Computed values

With rSCAN, we obtain for rutile TiO₂ in #136 (remark: doubtful: it includes the strain energy of another functional's geometry) an energy relative to the Pbcn structure of 3.98 meV/atom.